First-principles data

strontium arsenide (SrAs3) (space group C2/m, No. 12) / r2SCAN+rVV10 / ρλ along the worst axis 670 ×10⁻¹⁶ Ω m²
Mg-Ga-Al compound Mg5GaAl2 (space group Cmcm, No. 63) / r²SCAN / ρλ along the worst axis 12.9 ×10⁻¹⁶ Ω m²